Computed values

Task: estimate the r2SCAN meta-GGA result for Ga4OSe5 [P1].
Answer: net magnetic moment μ 0.00 μB/atom

Task: estimate the r2SCAN meta-GGA result for V4ZnSe8 [No. 216].
Answer: net magnetic moment μ 0.46 μB/atom